Calculated properties

vdW-DF3-opt1 run on Ca3Sn (10-10) (space group P6_3/m, hexagonal), 12.4 Å thick layer finished: density of states N(E) averaged over approximately EF ± 0.2 eV = 0.486 states/eV per atom